First-principles data

full-Heusler Co₂HfSi, transition: Curie by PBE force theorem, Monte Carlo => TC (magnetic force theorem) 421 K
GeMnRh (Ima2, no. 46), transition: Curie by PBE force theorem, Monte Carlo => TC (magnetic force theorem) 567 K [lab value: GeMnRh (C22 type, P-62m): Curie temperature 636 K]